## parallel bilayer of GaS on H-MoTe2 in AbA CaaC stacking, stacking listed bottom to top, anions in uppercase, layers strained to a common in-plane lattice constant
HSE06-D3(BJ) on r²SCAN+rVV10 geometries results
remark: not checked against measurements; sensitive to the layer spacing, which this method didn't relax
energy relative to AbA BccB stacking: 16.76 meV per unit cell

## bilayer of GaSe-type Ga2SSe (Se-Ga-Ga-S from the bottom) on H-MoTe2 with its upper layer shifted 1/6 of the cell's long diagonal from AbA AbbA stacking, sites lettered from the bottom, anions in capitals, strained to a common lattice, AbA BccB is at 1/3
r²SCAN+rVV10 results
remark: not checked against measurements
energy relative to AbA BccB stacking: 44.37 meV per unit cell
interlayer spacing between the facing atomic planes: 3.815 Å
electrostatic potential step (vacuum above minus below): -189.9 mV